Within DFT-r2SCAN, a Ga atom (bonded to 4 O; 3.27 Å from the defect) at interstitial H (charge +1; as a hydroxyl; nearest metals Ga at 2.4 Å, Zn at 2.4 Å, In at 3.1 Å, Ga at 3.3 Å and Ga at 3.3 Å) in amorphous InGaZnO<sub>4</sub> with a low mass density of 5.24 g cm⁻³ (remark: not checked against measurements; a learned potential made the glass; without the cell's charged background, about 0.2 eV higher per unit of positive charge; with the core hole its sign may differ) is found to have an initial-state Ga 1s binding-energy shift (relative to its element's mean in the defect-free film) of 0.25 eV and an initial-state Ga 1s binding-energy shift (relative to the same atom without the defect) of 0.06 eV.
A Ga atom (neighbours O at 1.79, 1.83, 1.84 and 1.91 Å; nearest metal Ga at 3.03 Å) in amorphous In-Ga-Zn oxide (In:Ga:Zn = 1:3:6) (defect-free, quenched sample 3) was studied in DFT-r2SCAN (remark: not checked against measurements; a learned potential made the glass), where its initial-state Ga 1s binding-energy shift (relative to its element's mean in the defect-free film) equals -0.14 eV.
A Ga atom (bonded to 4 O; 3.35 Å from the defect) at an O vacancy (charge +2; the missing O was bonded to 1 In and 2 Ga; nearest metals Ga at 2.6 Å, In at 2.7 Å, Ga at 3.1 Å, Ga at 3.3 Å and Zn at 3.4 Å) in amorphous In-Ga-Zn oxide (In:Ga:Zn = 1:4:1) was studied in DFT-r2SCAN (remark: not checked against measurements; a learned potential made the glass; includes a lasting rearrangement of the glass; without the cell's charged background, about 0.2 eV higher per unit of positive charge; with the core hole its sign may differ), where its initial-state Ga 1s binding-energy shift (relative to its element's mean in the defect-free film) equals 0.28 eV and its initial-state Ga 1s binding-energy shift (relative to the same atom without the defect) equals -0.02 eV.
A Ga atom (neighbours O at 1.81, 1.85, 1.88 and 1.89 Å; nearest metal Ga at 3.00 Å; 2.45 Å from the defect) at an O vacancy (charge +2; the missing O was bonded to 2 Ga; nearest metals Ga at 2.4 Å, Ga at 2.7 Å, Ga at 3.0 Å, Ga at 3.3 Å and Ga at 3.5 Å) in amorphous Ga<sub>2</sub>O<sub>3</sub> was studied in DFT-r2SCAN (remark: not checked against measurements; a learned potential made the glass; without the cell's charged background, about 0.2 eV higher per unit of positive charge; with the core hole its sign may differ), where its initial-state Ga 1s binding-energy shift (relative to its element's mean in the defect-free film) equals 0.77 eV and its initial-state Ga 1s binding-energy shift (relative to the same atom without the defect) equals 0.77 eV.
Within DFT-r2SCAN, a Ga atom (bonded to 4 O; 2.38 Å from the defect) at an O vacancy (charge +2; the missing O was bonded to 2 In, 1 Ga and 1 Zn; nearest metals In at 1.9 Å, Zn at 2.0 Å, Ga at 2.4 Å, In at 2.6 Å and Zn at 3.2 Å) in amorphous In-Ga-Zn oxide (In:Ga:Zn = 1:1:4) (remark: not checked against measurements; a learned potential made the glass; without the cell's charged background, about 0.2 eV higher per unit of positive charge; with the core hole its sign may differ) is found to have an initial-state Ga 1s binding-energy shift (relative to its element's mean in the defect-free film) of 0.04 eV and an initial-state Ga 1s binding-energy shift (relative to the same atom without the defect) of -0.23 eV.
A Ga atom (bonded to 4 O; 2.82 Å from the defect) at interstitial H (charge +1; as a hydroxyl; nearest metals Zn at 2.3 Å, Zn at 2.3 Å, In at 2.6 Å, Ga at 2.8 Å and In at 3.0 Å) in amorphous indium gallium zinc oxide with an atomic ratio of In:Ga:Zn = 2:1:1 was studied in DFT-r2SCAN (remark: not checked against measurements; a learned potential made the glass; without the cell's charged background, about 0.2 eV higher per unit of positive charge; with the core hole its sign may differ), where its initial-state Ga 1s binding-energy shift (relative to its element's mean in the defect-free film) equals -0.27 eV and its initial-state Ga 1s binding-energy shift (relative to the same atom without the defect) equals 0.10 eV.
Within DFT-r2SCAN, a Ga atom (neighbours O at 1.80, 1.84, 1.99 and 2.05 Å; H at 1.68 Å; nearest metal Ga at 2.79 Å; 1.68 Å from the defect) at an O vacancy holding one H (charge -1; as H on metal; the missing O was bonded to 4 Ga; nearest metals Ga at 1.7 Å, Ga at 2.0 Å, Ga at 2.2 Å, Ga at 2.2 Å and Ga at 3.3 Å) in indium gallium oxide (amorphous, 1 In per 2 Ga) (remark: not checked against measurements; a learned potential made the glass; it may ionize in a larger cell; metals trap two of the electrons, and in HSE06 such forms are almost never as stable as charge +1; without the cell's charged background, about 0.2 eV higher per unit of positive charge; with the core hole its sign may differ) is found to have an initial-state Ga 1s binding-energy shift (relative to its element's mean in the defect-free film) of 0.25 eV and an initial-state Ga 1s binding-energy shift (relative to the same atom without the defect) of 0.30 eV.
A Ga atom (bonded to 5 O; 2.42 Å from the defect) at interstitial H (charge +1; as a hydroxyl; nearest metals Ga at 2.4 Å, In at 2.6 Å, In at 2.6 Å, In at 2.9 Å and In at 3.2 Å) in amorphous In-Ga oxide (In:Ga = 1:1) was studied in DFT-r2SCAN (remark: not checked against measurements; a learned potential made the glass; without the cell's charged background, about 0.2 eV higher per unit of positive charge; with the core hole its sign may differ), where its initial-state Ga 1s binding-energy shift (relative to its element's mean in the defect-free film) equals 0.06 eV and its initial-state Ga 1s binding-energy shift (relative to the same atom without the defect) equals 0.37 eV.
Within DFT-r2SCAN, a Ga atom (bonded to 4 O; 3.08 Å from the defect) at interstitial H (charge -1; as H on metal; nearest metals Zn at 1.7 Å, Ga at 1.7 Å, Ga at 3.1 Å, Ga at 3.4 Å and Zn at 3.5 Å) in amorphous indium gallium zinc oxide with an atomic ratio of In:Ga:Zn = 2:2:1 (remark: not checked against measurements; a learned potential made the glass; usually not the lowest form at this charge; without the cell's charged background, about 0.2 eV higher per unit of positive charge; with the core hole its sign may differ) is found to have an initial-state Ga 1s binding-energy shift (relative to its element's mean in the defect-free film) of -0.14 eV and an initial-state Ga 1s binding-energy shift (relative to the same atom without the defect) of 0.09 eV.
Within DFT-r2SCAN, a Ga atom (bonded to 4 O; 3.27 Å from the defect) at an O vacancy (charge +2; the missing O was bonded to 1 In, 1 Ga and 1 Zn; nearest metals Zn at 2.4 Å, In at 2.9 Å, Ga at 3.2 Å, Ga at 3.3 Å and Ga at 3.4 Å) in amorphous indium gallium zinc oxide with an atomic ratio of In:Ga:Zn = 1:3:2 (remark: not checked against measurements; a learned potential made the glass; without the cell's charged background, about 0.2 eV higher per unit of positive charge; with the core hole its sign may differ) is found to have an initial-state Ga 1s binding-energy shift (relative to its element's mean in the defect-free film) of 0.25 eV and an initial-state Ga 1s binding-energy shift (relative to the same atom without the defect) of 0.03 eV.
A Ga atom (bonded to 4 O; 3.41 Å from the defect) at an O vacancy holding one H (charge +1; as H on metal; the missing O was bonded to 2 Ga and 1 Zn; nearest metals Ga at 1.8 Å, Zn at 2.0 Å, Ga at 2.5 Å, Zn at 3.1 Å and Ga at 3.3 Å) in gallium zinc oxide (amorphous, 2 Ga per 1 Zn) was studied in DFT-r2SCAN (remark: not checked against measurements; a learned potential made the glass; without the cell's charged background, about 0.2 eV higher per unit of positive charge; with the core hole its sign may differ), where its initial-state Ga 1s binding-energy shift (relative to its element's mean in the defect-free film) equals 0.32 eV and its initial-state Ga 1s binding-energy shift (relative to the same atom without the defect) equals 0.06 eV.
A Ga atom (bonded to 4 O; 3.93 Å from the defect) at an O vacancy (charge +2; the missing O was bonded to 1 Ga and 3 Zn; nearest metals Ga at 2.1 Å, Zn at 2.2 Å, Zn at 2.2 Å, Zn at 2.2 Å and Ga at 3.0 Å) in gallium zinc oxide (amorphous, 1 Ga per 1 Zn) was studied in DFT-r2SCAN (remark: not checked against measurements; a learned potential made the glass; includes a lasting rearrangement of the glass; without the cell's charged background, about 0.2 eV higher per unit of positive charge; with the core hole its sign may differ), where its initial-state Ga 1s binding-energy shift (relative to its element's mean in the defect-free film) equals 0.32 eV and its initial-state Ga 1s binding-energy shift (relative to the same atom without the defect) equals 0.21 eV.
A Ga atom (bonded to 4 O; 3.25 Å from the defect) at an O vacancy (charge +2; the missing O was bonded to 3 Ga and 1 Zn; nearest metals Ga at 2.1 Å, Ga at 2.3 Å, Ga at 2.8 Å, Zn at 2.9 Å and Ga at 3.1 Å) in gallium zinc oxide (amorphous, 5 Ga per 1 Zn) was studied in DFT-r2SCAN (remark: not checked against measurements; a learned potential made the glass; includes a lasting rearrangement of the glass; without the cell's charged background, about 0.2 eV higher per unit of positive charge; with the core hole its sign may differ), where its initial-state Ga 1s binding-energy shift (relative to its element's mean in the defect-free film) equals 0.27 eV and its initial-state Ga 1s binding-energy shift (relative to the same atom without the defect) equals 0.56 eV.
A Ga atom (with a share of the trapped electrons; neighbours O at 1.86, 1.90 and 1.91 Å; nearest metal In at 2.60 Å; 3.02 Å from the defect) at an O vacancy holding one H (charge -1; as H on metal; the missing O was bonded to 1 In, 1 Ga and 1 Zn; nearest metals Ga at 1.7 Å, In at 2.1 Å, Zn at 2.5 Å, Ga at 2.9 Å and Ga at 3.1 Å) in amorphous indium gallium zinc oxide with an atomic ratio of In:Ga:Zn = 1:2:1 was studied in DFT-r2SCAN (remark: not checked against measurements; a learned potential made the glass; it may ionize in a larger cell; metals trap two of the electrons, and in HSE06 such forms are almost never as stable as charge +1; without the cell's charged background, about 0.2 eV higher per unit of positive charge; with the core hole its sign may differ), where its initial-state Ga 1s binding-energy shift (relative to its element's mean in the defect-free film) equals -0.39 eV and its initial-state Ga 1s binding-energy shift (relative to the same atom without the defect) equals -0.10 eV.
A Ga atom (bonded to 4 O; 3.58 Å from the defect) at interstitial H (charge +1; as a hydroxyl; nearest metals Zn at 2.5 Å, Zn at 2.7 Å, Zn at 2.8 Å, In at 2.9 Å and Ga at 3.6 Å) in amorphous indium gallium zinc oxide with an atomic ratio of In:Ga:Zn = 4:2:3 was studied in DFT-r2SCAN (remark: not checked against measurements; a learned potential made the glass; without the cell's charged background, about 0.2 eV higher per unit of positive charge; with the core hole its sign may differ), where its initial-state Ga 1s binding-energy shift (relative to its element's mean in the defect-free film) equals 0.07 eV and its initial-state Ga 1s binding-energy shift (relative to the same atom without the defect) equals 0.13 eV.